DFT results

a free-standing (001) film of 8 cation layers cut from non-polar orthorhombic (Pbcn) ZrO2, indexed on a 5.0 × 5.6 × 5.2 Å cell, bare | HSE06 on r²SCAN+rVV10 geometries (remark: not checked against measurements) | parent bulk phase energy with the monoclinic (P21/c) bulk set to zero: 112.1 meV per cation